Calculated properties

With PBEsol, we obtain for Ca₃SeC₃ (P6̄m2) a calculated minimum direct band gap of 1.913 eV.
With rev-vdW-DF2, we obtain for Al₂SSe₂ (I4₁md) (on the lattice of Ga2SSe2) a calculated energy band gap of 2.58 eV.
With LDA, we obtain for TiCoNiAl (F4̄3m) a DOS near E_F (about ±0.2 eV) of 0.931 states/eV per atom, an avg. Fermi velocity v_F of 2.690 10⁵ m/s and a largest on-site spin moment of 0.000 Bohr magnetons.
With LDA, we obtain for Sr₃Al₂As₄ (C2/c) (at 0.5 GPa) a calculated energy band gap of 1.08 eV.
With PBEsol, we obtain for Sr₂CaCu (P4mm) a lowest q = 0 optical phonon frequency ν_opt (minus sign if imaginary) of 53.03 1/cm, a ρ_ab (phonon-limited, 300 K) of 28.13 micro-ohm cm, an e-ph resistivity at room temperature (I ∥ c) of 20.66 micro-ohm cm, an EPC constant λ of 0.242 and a mean free path of electrons at room temperature of 8.984 nm.
With r2SCAN, we obtain for LaGd₂Al₃Te₆ (P1) a G_Hill of 34.84 GPa, a VRH-averaged elastic modulus E of 85.36 GPa, a frequency of the highest optical mode at Γ in the computed cell of 293.0 1/cm, a largest on-site spin moment of 7.105 Bohr magnetons, an excess enthalpy over a mechanical mixture of Pm LaAlTe₂ and Pm GdAlTe₂ of 4.077 meV/atom and a Poisson's ratio ν_H in the Hill approximation of 0.225.
With HSE06+D3(BJ), we obtain for Y₄TeSe₃At₄ (Cm) a calculated energy band gap of 2.36 eV.
With HSE06, we obtain for ordered Hf₀.₂Zr₀.₈ (I4/m) a calculated energy band gap of 0.00 eV.